DFT results

DFT (PBE) predicts that a 2D slab of molybdenum(IV) sulfide (MoS2) has an electron affinity of 4.03 eV.

Experimentally, Al2O3 (phase not stated) has an electron affinity of 1 eV. DFT-LDA gives the (11-20) surface of aluminium oxide (Al2O3) (space group R3m, #160) (7.6 Å film) an electron affinity of 3.88 eV.